r2SCAN meta-GGA predicts that an intermetallic TiTaMo(110) slab in I4mm has a work function of 4.7 eV.

r2SCAN meta-GGA gives the (001) surface of Hf2Sb in C2/m a surface energy of 0.9 J/m2.

HSE06 with spin-orbit coupling where it matters, averaged at 300 K, over all directions predicts that BaMgSbCl in R-3m has a mean hole mass in HSE06 of 0.58 mₑ.

r2SCAN meta-GGA gives CsCa3O (cesium calcium oxide) in P4/nmm a volume of 45 Å³/atom.